First-principles data

* TlOsHf₂ [P4/mmm, no. 123], (102) slab: r²SCAN electron work function 4.23 eV
* CeHf3O8 [P1], neutral Ce vacancy: r²SCAN net magnetic moment of the vacancy supercell relative to the pristine supercell 0.00 μB